Compound; Symmetry; Method; Cell volume per atom [Å^3/atom]
Co4NiCu2; R3m; GGA-PBEsol; 10.7
Ag2Au3In; C2; SevenNet-l3i5 (machine-learned potential); 18.7